Simulation summary

* Ca2Fe2P2CN (Imma): PET-OMat-S (machine-learned potential) S-wave velocity of the polycrystalline material 4.108 km s⁻¹, Debye temperature (elastic) 563.7 K
* Hf-Ni-Zn compound HfNi6Zn (P-6m2): DFT (PBEsol) S-wave velocity of the polycrystalline material 2.449 km s⁻¹, Debye temperature (elastic) 360.7 K
* Ta-Ti-Ru compound TaTi3Ru4 (Im-3m): SevenNet-0 (machine-learned potential) S-wave velocity of the polycrystalline material 2.125 km s⁻¹, Debye temperature (elastic) 290.2 K
* Fe3PdPtNi2 (P-1): EAM (force field) S-wave velocity of the polycrystalline material 1.982 km s⁻¹, Debye temperature (elastic) 290.0 K
* ordered Fe2CoSi0.25Ge0.75 (P-43m): MACE-MPA-0 (machine-learned potential) S-wave velocity of the polycrystalline material 3.188 km s⁻¹, Debye temperature (elastic) 469.1 K
* ordered Sr2GaSi0.5Ge0.5N (Pm): DFT (PBEsol) S-wave velocity of the polycrystalline material 2.759 km s⁻¹, Debye temperature (elastic) 321.8 K
* Ni3PtAg2Cu2Al8 (Fmm2): PET-OMat-S (machine-learned potential) S-wave velocity of the polycrystalline material 2.398 km s⁻¹, Debye temperature (elastic) 331.9 K
* ordered Cd0.25Zn0.125Hg0.625S0.75Se0.25 (P1): Stillinger-Weber (force field) S-wave velocity of the polycrystalline material 1.991 km s⁻¹, Debye temperature (elastic) 226.8 K
* ordered Mg0.5Zn0.5SiSbAs (C2): DFT (r2SCAN) S-wave velocity of the polycrystalline material 2.707 km s⁻¹, Debye temperature (elastic) 304.7 K
* ordered ZnGeSb0.5P1.5 (C2): PET-OMat-S (machine-learned potential) S-wave velocity of the polycrystalline material 2.988 km s⁻¹, Debye temperature (elastic) 349.2 K
* Hf5ZrS3 (hafnium zirconium sulfide) (R3): DFT (r2SCAN) S-wave velocity of the polycrystalline material 2.519 km s⁻¹, Debye temperature (elastic) 311.1 K
* MnFeNi5Ga (Amm2): PET-OMat-S (machine-learned potential) S-wave velocity of the polycrystalline material 2.764 km s⁻¹, Debye temperature (elastic) 404.4 K
* InSeO3F (P-1): DFT (PBEsol) S-wave velocity of the polycrystalline material 2.201 km s⁻¹, Debye temperature (elastic) 302.0 K
* CoNiV4Se8 (cobalt nickel vanadium selenide) (P-1): MACE-MPA-0 (machine-learned potential) S-wave velocity of the polycrystalline material 2.552 km s⁻¹, Debye temperature (elastic) 324.4 K
* Ti4SiCN (Cmc2_1): PET-OMAD-S (machine-learned potential) S-wave velocity of the polycrystalline material 4.777 km s⁻¹, Debye temperature (elastic) 687.6 K
* AgHg2GaSeS3 (Cm): PET-OMat-S (machine-learned potential) S-wave velocity of the polycrystalline material 1.674 km s⁻¹, Debye temperature (elastic) 190.6 K